Simulation summary

- bare monoclinic ZrO2(-111), surface Zr atom (bonded to 6 O, and to F of the adsorbate; 0.8 Å below the adsorbate-free surface's top heavy atom) beside intact adsorbed HF, coverage 0.75 per nm²: HSE06 ΔSCF on r2SCAN+rVV10 geometries (remark: its lab check passed, but had no case like this; at best metastable, as a reacted form is lower; less sure for a transition metal in a compound) zirconium 3d5/2 core-electron binding energy shift (ΔCEBE) from the same level in the substrate 0.09 eV